DFT results

reaction Ru(MeCp)* + O* → Ru(cyclo[C(CH2)CHCHCHCH])* + OH* on Ru(0001) / harmonic transition-state theory on rev-vdW-DF2 (remark: this method missed its lab check on barriers; no saddle was found on the path) / log10 of the forward rate constant in s⁻¹ (200 °C, per site at unit coverages) -2.7 / log10 of the forward rate constant in s⁻¹ (300 °C, per site at unit coverages) 0.1 / log10 of the forward rate constant in s⁻¹ (400 °C, per site at unit coverages) 2.1 / log10 of the backward rate constant in s⁻¹ (300 °C, per site at unit coverages) 6.1
surface reaction SiHF$_3$_ads → SiF$_3$_ads + H_ads on single-crystal Mo(111) / harmonic transition-state theory on rev-vdW-DF2 (remark: this method missed its lab check on barriers; it probably has a faster way to split; no saddle was found on the path) / log10 of the forward rate constant in s⁻¹ (200 °C) 12.4 / log10 of the forward rate constant in s⁻¹ (300 °C) 12.6 / log10 of the forward rate constant in s⁻¹ (400 °C) 12.8 / log10 of the backward rate constant in s⁻¹ (300 °C, per site at unit coverages) -3.2 / log10 of the reaction probability per collision from the gas (300 °C) -0.4